Simulation summary

Task: estimate the r2SCAN meta-GGA result for substitutional P on the N site (P_N) in iron cobalt indium nitride (FeCo2InN) (P4/mmm, #123) (1 of 6 replaced).
Answer: average DOS within approximately ±0.4 eV of the Fermi level 0.464 states/eV per atom, spin polarization near the Fermi level -52.03 %, cell spin magnetic moment 26.35 Bohr magnetons and maximum local spin moment 2.288 Bohr magnetons

Q: What does r2SCAN+SOC give for substitutional W on the Zr site (W_Zr) in ZrZn3 intermetallic (P63/mmc, #194) (1 of 6 replaced)?
A: The average DOS within approximately ±0.4 eV of the Fermi level is 0.376 states/eV per atom.

Q: What does HISS give for Zr substituting for Ir in NbIr (P4/mmm) (1 in 16)?
A: The average DOS within approximately ±0.4 eV of the Fermi level is 0.477 states/eV per atom.

Task: estimate the DFT (PBEsol) result for vanadium manganese gallium carbide (V3MnGa2C2) (P3m1, #156).
Answer: average DOS within approximately ±0.4 eV of the Fermi level 0.651 states/eV per atom, spin polarization near the Fermi level 8.43 % and maximum local spin moment 1.492 Bohr magnetons

Q: What does HSE06 hybrid DFT give for a neutral S monovacancy (V_S) (site 7 of 8) in niobium tungsten sulfide (Nb3WS8) (Cm, #8) (supercell of 36 atoms)?
A: The average DOS within approximately ±0.4 eV of the Fermi level is 0.408 states/eV per atom.

Task: estimate the HSE06 hybrid DFT result for Ni substituting for Ru in Ca2RuIr3Si4 (P-4m2) (1 in 4).
Answer: average DOS within approximately ±0.4 eV of the Fermi level 0.353 states/eV per atom

Q: What does r2SCAN+SOC give for substitutional Ba on the Sr site (Ba_Sr) in SrAuAg intermetallic (Pnma, #62) (1 of 8 replaced)?
A: The average DOS within approximately ±0.4 eV of the Fermi level is 0.327 states/eV per atom.

Q: What does DFT (PBEsol) give for substitutional Si on the C site (Si_C) in Hf4GaGeC2 (P-6m2, #187) (1 of 8 replaced)?
A: The average DOS within approximately ±0.4 eV of the Fermi level is 0.339 states/eV per atom.